Within r²SCAN+rVV10, C2H4 adsorbed on freestanding graphene (not dissociated, surface concentration 0.77E14 cm-2) is found to have a shortest non-bonded adsorbate C to surface C distance of 3.36 Å, a largest adsorption-induced change in C-H bond length of 0.001 Å and a largest C-C bond length change, adsorbed minus free molecule of 0.000 Å.